Computed values

With r²SCAN, we obtain for ZnMnO2 (P3m1) a G-modulus of 31 GPa and an elastic modulus of 87 GPa.
Calculations on P-3m1 HfS2(0001) on P21/m ZrS3(001) with r2SCAN+rVV10 yield a W_sep of 0.267 J/m2, a minimum interfacial distance of 3.42 Å and an interfacial dipole energy of 0.0851 eV.
Calculations on tetragonal MgF2 (110) on cubic Ge (100), coincidence cell 2 with r2SCAN+rVV10 yield a W_sep of 0.585 J/m2, a minimum interfacial distance of 2.07 Å and an interfacial dipole energy of 0.115 eV.
Calculations on the VC4O4F(H2O)2 homobilayer with r2SCAN+rVV10 (remark: this method failed a lab check: normal stiffness) yield an out-of-plane interlayer force constant per unit area of 115 GPa/nm.
With r2SCAN+rVV10, we obtain for P42/mnm RuO2(100) on P63/mmc V2AlC(0001), fit 2 a W_sep of 5.53 J/m2, a minimum interfacial distance of 1.93 Å and a contact potential difference of 0.880 eV.
With r²SCAN, we obtain for Ti3W2B4 (Immm) (partner: Cu(111)) a r²SCAN adhesion energy per unit area on copper (111) of 3.35 J/m2.
With r2SCAN+rVV10, we obtain for P-3m1 MgI2(0001) on R-3m RbHoSe2(0001) a W_sep of 0.158 J/m2, a minimum interfacial distance of 3.87 Å and an interfacial dipole energy of 0.811 eV.
With r²SCAN, we obtain for ZnSbP (P41212) a formation energy per atom of -0.12 eV atom⁻¹.
Calculations on Hf5CuSn3 (P63/mcm) with r2SCAN+rVV10 yield a formation energy per atom of -0.46 eV atom⁻¹.
Calculations on α-Ga (001) on β-ZrMo2O8 (20-1) with r2SCAN+rVV10 yield a minimum interfacial distance of 1.95 Å and an interfacial dipole energy of -1.37 eV.
Calculations on cubic Si (110) on orthorhombic MgSiN2 (010) with r2SCAN+rVV10 yield a W_sep of 2.39 J/m2, a minimum interfacial distance of 1.76 Å and an interfacial dipole energy of 1.69 eV.
Calculations on cubic TaN (100) on tetragonal LaOCl (001) with r2SCAN+rVV10 (remark: this method failed a lab check: work of separation) yield a W_sep of 0.422 J/m2.
With r2SCAN+rVV10 with HSE06 band edges, we obtain for a trigonal MgCl2 (0001)/zinc-blende ZnTe (110) stack a valence band lineup (MgCl2 measured from ZnTe) of -3.60 eV and a conduction band lineup (MgCl2 measured from ZnTe) of 1.37 eV.
With r²SCAN, we obtain for Ca2HfZrO6 (P42/n) a magnetic moment of 0.00 μB per atom.
Calculations on a hexagonal AlN (11-20)/pyroxene-type BiGaO3 (100) stack, coincidence cell 3 with r2SCAN+rVV10 with HSE06 band edges yield a valence band lineup (AlN measured from BiGaO3) of 0.0303 eV and a conduction band lineup (AlN measured from BiGaO3) of 2.73 eV.
With dielectric-dependent PBE0, we obtain for the Si0.8Ti0.2O2/GaN insulator-semiconductor interface (remark: a learned potential made the glass) a calculated insulator band gap of 7.76 eV.